First-principles data

An In atom (bonded to 6 O; 3.84 Å from the defect) at an O vacancy holding one H (charge -1; as H on metal; the missing O was bonded to 3 In; nearest metals In at 1.7 Å, In at 1.9 Å, In at 2.3 Å, Zn at 3.0 Å and In at 3.8 Å) in amorphous In-Zn mixed oxide with a molar In-to-Zn ratio of 5:1 was studied in r²SCAN (remark: such values missed their lab check, which had only other elements; a learned potential made the glass; it may ionize in a larger cell; metals trap two of the electrons, and in HSE06 such forms are almost never as stable as charge +1), where its quadrupole coupling C_Q of ¹¹⁵In equals -160 MHz and its field-gradient asymmetry η equals 0.55. Within LAK on r2SCAN geometries, an In atom (bonded to 5 O and 1 H; to 5 O without the defect; 1.88 Å from the defect) at an O vacancy with one H 2.3 Å away (charge -1; as H on metal; the missing O was bonded to 2 In and 2 Ga; the metals nearest to the vacant site are In at 1.8 Å, Ga at 2.2 Å, In at 2.4 Å, Ga at 2.4 Å and In at 2.8 Å) in amorphous In-Ga-Zn oxide (In:Ga:Zn = 3:2:1) (remark: such values missed their lab check, which had only other elements; a learned potential made the glass; metals trap two of the electrons, and in HSE06 such forms are almost never as stable as charge +1) is found to have a quadrupole coupling C_Q of ¹¹⁵In of 196 MHz. An In atom (bonded to 5 O; to 6 O without the defect; 3.65 Å from the defect) at an O vacancy holding one H (charge +1; as H on metal; the missing O was bonded to 2 In and 2 Ga; nearest metals Ga at 1.8 Å, Ga at 2.6 Å, In at 2.7 Å, Ga at 3.5 Å and Ga at 3.5 Å) in amorphous In-Ga mixed oxide with a molar In-to-Ga ratio of 2:1 was studied in LAK on r2SCAN geometries (remark: such values missed their lab check, which had only other elements; a learned potential made the glass; includes a lasting rearrangement of the glass), where its quadrupole coupling C_Q of ¹¹⁵In equals -272 MHz. Within LAK on r2SCAN geometries, an In atom (with a share of the trapped electrons; neighbours O at 2.11, 2.22, 2.35 and 2.47 Å; nearest metal In at 2.85 Å; 1.99 Å from the defect) at an O vacancy holding one H (charge -1; as H on metal; the missing O was bonded to 3 In; nearest metals In at 1.9 Å, In at 2.0 Å, In at 2.7 Å, Zn at 3.0 Å and Zn at 3.1 Å) in amorphous In-Zn mixed oxide with a molar In-to-Zn ratio of 2:1 (remark: such values missed their lab check, which had only other elements; a learned potential made the glass; it may ionize in a larger cell; metals trap two of the electrons, and in HSE06 such forms are almost never as stable as charge +1) is found to have a quadrupole coupling C_Q of ¹¹⁵In of -285 MHz and a field-gradient asymmetry η of 0.79.